With r2SCAN meta-GGA, we obtain for tetragonal La2 Pd4 Sn1 Zn3 (P-4m2) a CIELAB lightness L* of 81, a CIELAB red-green coordinate a* of 1, a b* of 13 and a chroma C* of 14. With r²SCAN+rVV10, we obtain for NbVSe4 (P-6m2) a CIELAB lightness L* of 65, a CIELAB red-green coordinate a* of 4, a b* of -3 and a chroma C* of 5. Calculations on Ag2HgSnTe2S2 (Fmm2) with r²SCAN+rVV10 yield a CIELAB lightness L* of 61, a CIELAB red-green coordinate a* of 1, a b* of 3 and a chroma C* of 3. Calculations on CaAu2Al3 (C2/m) with r2SCAN meta-GGA yield a CIELAB lightness L* of 79, a CIELAB red-green coordinate a* of 7, a b* of 8 and a chroma C* of 11.